{"compound": "CsZr2TeS3", "space_group": "No. 139", "method": "r2SCAN+rVV10", "theoretical density [g/cc]": 4.59, "energy of cohesion [eV per atom]": 5.10}
{"compound": "Ba2ZnF6", "space_group": "No. 64", "method": "PBEsol", "theoretical density [g/cc]": 5.65}
{"compound": "Tl3TaSe4", "space_group": "No. 217", "method": "r2SCAN+rVV10", "theoretical density [g/cc]": 7.55, "energy relative to competing phases [meV per atom]": -40, "energy of cohesion [eV per atom]": 3.95}
{"compound": "CsZrTe2", "space_group": "No. 166", "method": "r2SCAN+rVV10", "theoretical density [g/cc]": 5.81, "energy relative to competing phases [meV per atom]": 53, "energy of cohesion [eV per atom]": 4.11, "density of states at the Fermi level [per eV per atom]": 0.55}
{"compound": "Li3TcO5", "space_group": "No. 2", "method": "r2SCAN+rVV10", "theoretical density [g/cc]": 3.94, "energy relative to competing phases [meV per atom]": 29, "energy of cohesion [eV per atom]": 4.78}
{"compound": "Zr3Tl2C2", "space_group": "R-3m", "method": "r2SCAN", "theoretical density [g/cc]": 9.35, "energy relative to competing phases [meV per atom]": 69, "energy of cohesion [eV per atom]": 5.88, "density of states at the Fermi level [per eV per atom]": 0.29}
{"compound": "Cu2GeS3", "space_group": "Imm2", "method": "r2SCAN", "theoretical density [g/cc]": 4.45, "energy relative to competing phases [meV per atom]": 11, "density of states at the Fermi level [per eV per atom]": 0.04, "experiment": "Cu2GeS3 (cubic, F-43m): density = 4.45 g/cm³ (experimental, not X-ray)"}
{"compound": "La2O2BrCl", "space_group": "No. 99", "method": "r2SCAN", "theoretical density [g/cc]": 5.67, "energy relative to competing phases [meV per atom]": 5, "energy of cohesion [eV per atom]": 6.09}
{"compound": "PtTeS", "space_group": "No. 156", "method": "r2SCAN+D4", "theoretical density [g/cc]": 9.31, "energy relative to competing phases [meV per atom]": 56, "density of states at the Fermi level [per eV per atom]": 0.21}
{"compound": "Sr5La7Cu12O36", "space_group": "No. 111", "method": "r2SCAN", "theoretical density [g/cc]": 6.75, "energy relative to competing phases [meV per atom]": 37, "energy of cohesion [eV per atom]": 5.07, "density of states at the Fermi level [per eV per atom]": 0.21}
{"compound": "NaSrBi2O6", "space_group": "Pmc21", "method": "r2SCAN", "theoretical density [g/cc]": 7.23, "energy of cohesion [eV per atom]": 4.08, "density of states at the Fermi level [per eV per atom]": 0.118}
{"compound": "RbMgBO3", "space_group": "P213", "method": "r2SCAN", "theoretical density [g/cc]": 3.36, "energy relative to competing phases [meV per atom]": -1, "energy of cohesion [eV per atom]": 5.48}
{"compound": "alpha-CdSO4", "method": "r2SCAN+rVV10", "theoretical density [g/cc]": 4.82, "energy relative to competing phases [meV per atom]": -111, "energy of cohesion [eV per atom]": 4.22, "experiment": "density = 4.691 g/cm³ (given as specific gravity)"}
{"compound": "Ag2ZnI4", "space_group": "No. 70", "method": "r2SCAN+D4", "theoretical density [g/cc]": 5.31, "energy relative to competing phases [meV per atom]": 48}
{"compound": "LaNiSb2", "space_group": "No. 129", "method": "r2SCAN+rVV10", "theoretical density [g/cc]": 7.54, "energy relative to competing phases [meV per atom]": 36, "energy of cohesion [eV per atom]": 4.54, "density of states at the Fermi level [per eV per atom]": 0.65}
{"compound": "DyNi2BeSi", "space_group": "No. 129", "method": "r2SCAN", "theoretical density [g/cc]": 7.58, "density of states at the Fermi level [per eV per atom]": 0.684}